compound; symmetry; system; theory; result; experiment
Pb2TiSnO6; Pmm2; -; vdW-DF-cx; hole effective mass (harmonic mean over directions) 0.617 m_e; -
LiCaP; P-62m; (0001) in-plane biaxial strain of +2%; rSCAN; hole effective mass (harmonic mean over directions) 0.352 m_e; -
brannerite-type zinc metavanadate; -; -; GLLB-SC; hole effective mass (harmonic mean over directions) 1.474 m_e; -
MgHgZn4S6; R3m; -; LDA; hole effective mass (harmonic mean over directions) 0.487 m_e; -
KScHf2O6; Amm2; at 10 GPa; PBE; hole effective mass (harmonic mean over directions) 1.756 m_e; -
Ba3Ti2SnO9; Cmmm; -; PBE; hole effective mass (harmonic mean over directions) 1.214 m_e; -
molybdenum(IV) selenide; -; atomically thin sheet, uniaxial strain of +2.4% in the sheet plane, transverse to the shortest primitive vector; LDA; "hole effective mass (harmonic mean over directions) 0.623 m_e; energy relative to the unstrained structure 6.090 meV atom⁻¹; σ2D (uniaxial, tensile positive) 2.601 N/m"; -
chalcopyrite cadmium silicon diphosphide; -; in the unit cell of CdSiAs2; PBEsol; hole effective mass (harmonic mean over directions) 0.200 m_e; unstrained CdSiP2 (chalcopyrite, I-42d): hole mass 0.7 m_e